Simulation summary

formula, symmetry, method, remark, one-third of the trace of the high-frequency dielectric tensor, zero-frequency electronic refractive index (directional average)
monoclinic BaAgAuF6, C2, PBEsol, doubtful, 5.635, 2.374
monoclinic Cs2KTlF4, Cm, r²SCAN+D3(BJ)-ATM, -, 2.512, 1.585
monoclinic Sr3Ca5N4F4, Cm, r²SCAN, -, 4.106, 2.026
triclinic Ca3MgAs2N6, P1, r²SCAN, -, 4.610, 2.147
monoclinic K2CaSnGeS4, Cm, PBEsol, doubtful, 6.984, 2.643
monoclinic Cd2ICl5, C2, PBEsol, -, 3.012, 1.735
monoclinic NaAg3Br3I, Cm, PBEsol, -, 4.179, 2.044
Au2ZnCl4, I-42m, EV93, -, 3.972, 1.993